| Compound | System | Theory | Remark | Integrated IR absorption intensity per cell, polarised along the surface normal [km/mol] |
|---|---|---|---|---|
| SiO2(101) (α-cristobalite, 4.9 single silanols/nm²) | band of the antisymmetric C-H stretch of CH2 bonded to C and N (2 modes per cell) at the reacting site after the step O-SiMe3* + SiH2(NEt2)2 → O-SiH2(NEt2)* + SiMe3(NEt2) (earlier: SiMe3(NMe2) binds at O-H and loses NMe2 as HNMe2), slab model with a cell area of 1.6 nm² | r2SCAN+rVV10 | not checked against measurements; the product may have lower forms | 0.8 |